First-principles data

1. AlBN2 (space group P-4m2, no. 115): r2SCAN+D3(BJ) atomic volume 8.0 Å^3/atom
2. AlB2P3 (space group P3m1, no. 156), (11-20) facet, 3.4-Å-thick slab: HSEsol ionisation energy 6.17 eV
3. ZnSiN2 (zinc silicon nitride) (space group P3m1, no. 156), neutral vacancy on the nitrogen sublattice (next to 1 Si), cell size N_atoms = 36: HSE06@PBE calculated maximum gap around the Fermi energy 1.193 eV, calculated E_LUMO − E_HOMO 0.790 eV, total spin moment per cell 1 Bohr magnetons, largest atomic spin magnetic moment 0.142 Bohr magnetons
4. Sn3HfO8 (space group C222, no. 21), neutral hafnium self-interstitial, 36-atom cell, chemical potentials of the pure elements: DFT (r2SCAN) energy of formation 0.94 eV